DFT results

crystal	symmetry	functional	result
NiAl2	Fm-3m	DFT (PBEsol)	electron-phonon resistivity at 300 K along the direction of highest conductivity 5.16 μΩ-cm; resistivity anisotropy ρ_max/ρ_min 1.00; phonon contribution to the electrical resistivity at 77 K (Ziman formula) 0.54 μΩ-cm; temperature coefficient of resistivity (TCR) due to electron-phonon scattering at 300 K 0.39 % per K; Drude transport lifetime τtr at T = 300 K 14.9 fs; Drude plasma frequency ωp from PBEsol 7.98 eV
Cu2LuSi2	I4/mmm	DFT (PBEsol)	electron-phonon resistivity at 300 K along the direction of highest conductivity 9.23 μΩ-cm; resistivity anisotropy ρ_max/ρ_min 1.09; phonon contribution to the electrical resistivity at 77 K (Ziman formula) 1.34 μΩ-cm; temperature coefficient of resistivity (TCR) due to electron-phonon scattering at 300 K 0.38 % per K; Drude transport lifetime τtr at T = 300 K 21.5 fs; Drude plasma frequency ωp from PBEsol 4.90 eV
Pd2CaP2	I4/mmm	DFT (r2SCAN)	electron-phonon resistivity at 300 K along the direction of highest conductivity 11.78 μΩ-cm; resistivity anisotropy ρ_max/ρ_min 2.64; r2SCAN electron-phonon resistivity at 77 K in the Ziman approximation 3.48 μΩ-cm; r2SCAN relative temperature coefficient of the electron-phonon resistivity, d(ln ρ)/dT, at 300 K 0.362 % per K; Drude mean free time of electrons at 300 K from the r2SCAN functional 9.4 fs; plasma energy ħω_p (r2SCAN) 5.10 eV
CsPd2As2	C2/m	DFT (r2SCAN)	electron-phonon resistivity at 300 K along the direction of highest conductivity 29.82 μΩ-cm; resistivity anisotropy ρ_max/ρ_min 34.58; r2SCAN electron-phonon resistivity at 77 K in the Ziman approximation 10.06 μΩ-cm; r2SCAN relative temperature coefficient of the electron-phonon resistivity, d(ln ρ)/dT, at 300 K 0.35 % per K; Drude mean free time of electrons at 300 K from the r2SCAN functional 9.2 fs; plasma energy ħω_p (r2SCAN) 3.18 eV
CaNiH3	Pm-3m	DFT (PBEsol)	electron-phonon resistivity at 300 K along the direction of highest conductivity 2.64 μΩ-cm; resistivity anisotropy ρ_max/ρ_min 1.00; resistivity of a square wire of width 8 nm at 300 K 5.7 μΩ-cm; electron–phonon resistivity ρe-ph at 300 K times mass density 10.4 μΩ cm g/cm³
MgLi5Si2	P-4m2	DFT (PBEsol)	electron-phonon resistivity at 300 K along the direction of highest conductivity 15.23 μΩ-cm; resistivity anisotropy ρ_max/ρ_min 1.00; phonon contribution to the electrical resistivity at 77 K (Ziman formula) 1.50 μΩ-cm; temperature coefficient of resistivity (TCR) due to electron-phonon scattering at 300 K 0.411 % per K; Drude transport lifetime τtr at T = 300 K 16.4 fs; Drude plasma frequency ωp from PBEsol 4.43 eV
PbSc2Te	P-6m2	DFT (PBEsol)	electron-phonon resistivity at 300 K along the direction of highest conductivity 47.52 μΩ-cm; resistivity anisotropy ρ_max/ρ_min 1.42; phonon contribution to the electrical resistivity at 77 K (Ziman formula) 8.72 μΩ-cm; temperature coefficient of resistivity (TCR) due to electron-phonon scattering at 300 K 0.36 % per K; Drude transport lifetime τtr at T = 300 K 13.9 fs; Drude plasma frequency ωp from PBEsol 2.59 eV
MoTc2Si	Fm-3m	DFT (PBEsol)	electron-phonon resistivity at 300 K along the direction of highest conductivity 30.87 μΩ-cm; resistivity anisotropy ρ_max/ρ_min 1.00; phonon contribution to the electrical resistivity at 77 K (Ziman formula) 4.58 μΩ-cm; temperature coefficient of resistivity (TCR) due to electron-phonon scattering at 300 K 0.37 % per K; Drude transport lifetime τtr at T = 300 K 7.3 fs; Drude plasma frequency ωp from PBEsol 4.65 eV
Al3ZnLi4	P-4m2	DFT (PBEsol)	electron-phonon resistivity at 300 K along the direction of highest conductivity 7.29 μΩ-cm; resistivity anisotropy ρ_max/ρ_min 1.02; phonon contribution to the electrical resistivity at 77 K (Ziman formula) 0.70 μΩ-cm; temperature coefficient of resistivity (TCR) due to electron-phonon scattering at 300 K 0.41 % per K; Drude transport lifetime τtr at T = 300 K 22.4 fs; Drude plasma frequency ωp from PBEsol 5.46 eV
LiNiAl2	Fm-3m	DFT (PBEsol)	electron-phonon resistivity at 300 K along the direction of highest conductivity 4.93 μΩ-cm; resistivity anisotropy ρ_max/ρ_min 1.00; phonon contribution to the electrical resistivity at 77 K (Ziman formula) 0.44 μΩ-cm; temperature coefficient of resistivity (TCR) due to electron-phonon scattering at 300 K 0.41 % per K; Drude transport lifetime τtr at T = 300 K 21.2 fs; Drude plasma frequency ωp from PBEsol 6.84 eV
RuCaB4	Cmmm	DFT (PBEsol)	electron-phonon resistivity at 300 K along the direction of highest conductivity 17.63 μΩ-cm; resistivity anisotropy ρ_max/ρ_min 2.82; phonon contribution to the electrical resistivity at 77 K (Ziman formula) 1.37 μΩ-cm; temperature coefficient of resistivity (TCR) due to electron-phonon scattering at 300 K 0.486 % per K; Drude transport lifetime τtr at T = 300 K 19.7 fs; Drude plasma frequency ωp from PBEsol 3.16 eV
BaCo2Ga9	P6/mmm	DFT (PBEsol)	electron-phonon resistivity at 300 K along the direction of highest conductivity 15.18 μΩ-cm; resistivity anisotropy ρ_max/ρ_min 1.82; phonon contribution to the electrical resistivity at 77 K (Ziman formula) 3.86 μΩ-cm; temperature coefficient of resistivity (TCR) due to electron-phonon scattering at 300 K 0.36 % per K; Drude transport lifetime τtr at T = 300 K 21.6 fs; Drude plasma frequency ωp from PBEsol 3.23 eV